Computed values

Calculations on YSc<sub>2</sub>PdO (P4/mmm, No. 123) with r2SCAN yield a reflectance at a wavelength of 450 nm of 38 %, a reflectance at a wavelength of 550 nm of 47 %, a reflectance at a wavelength of 633 nm of 43 % and a reflectance at a wavelength of 650 nm of 43 %.

Calculations on Mn<sub>2</sub>TiSn (Fm-3m, No. 225) with r2SCAN yield a reflectance at a wavelength of 450 nm of 47 %, a reflectance at a wavelength of 550 nm of 51 %, a reflectance at a wavelength of 633 nm of 58 % and a reflectance at a wavelength of 650 nm of 58 %.